Calculated properties

The (111) surface of NiSi2 (Fm-3m) (15.7 Å film) was studied in GGA-PBE, where its surface formation energy equals 1.0 J/m^2.
Within GGA-PBEsol, neutral Fe on the Sc site (Fe_Sc) in LiNbO3-type ScFeO3 (supercell size: 40 atoms) is found to have a total spin magnetic moment of the cell of 5 μB and a maximum local spin moment of 4.013 μB.